DFT results

[MACE-MPA-0 (machine-learned potential)] orthorhombic Fe₂Pd₃Pt₂Ni (space group Pmm2): bulk modulus = 201 GPa
[r2SCAN meta-GGA] RaSb2O6 (space group P-31m): energy of formation = -2.1 eV per atom
[DFT (PBEsol)] orthorhombic sodium selenate (Na₂SeO₄) (space group Cmcm), under uniaxial strain of +0.75% in the [010] direction: mean electron mass = 0.55 electron masses
[rVV10] rhombohedral carbonyl sulfide (COS) (space group R3m): energy of formation = -0.7 eV per atom